Simulation summary

At the r2SCAN+U (on a learned potential's structures, which DFT didn't relax again where its forces were small, with any size correction from that potential's own relaxations) level, sodium lithium manganese oxide (NaLiMn₂O₅) (P1̄) (ion: Li, by: vacancy, directions: 1) shows a migration barrier for Li by vacancies of 0.72 eV.